Computed values

orthorhombic CuGeAsTe in Pca2₁, No. 29, temperature: 300 / Boltzmann equation in r2SCAN+rVV10 / mean width of the phonons, as a share of their frequency, in r2SCAN with dispersion forces at 300 K 1.0 %
Ag2CdSnSeS3 in Cm / Boltzmann equation in r2SCAN+rVV10 / mean width of the phonons, as a share of their frequency, in r2SCAN with dispersion forces at 300 K 8.7 %
monoclinic Ag₂CdSnSe₃S in Pc, No. 7, temperature: 300 / Boltzmann equation in r2SCAN+rVV10 / mean width of the phonons, as a share of their frequency, in r2SCAN with dispersion forces at 300 K 9.5 %
monoclinic Ag₂Te₂S in C2/m, No. 12 / Boltzmann equation in r2SCAN+rVV10 / mean width of the phonons, as a share of their frequency, in r2SCAN with dispersion forces at 300 K 9.6 %